Computed values

1. Hf3ZrNi2 (Fmm2): r²SCAN unscreened Drude plasma energy 2.44 eV, minimum principal-axis bare plasma energy ħω_p,min 2.35 eV, energy of the lowest-lying plasmon 16.47 eV, −Re(ε)/Im(ε) at a wavelength of 633 nm 0.31, αs (opaque sample) 35 %, light transmittance τv of a 10 nm layer 23 %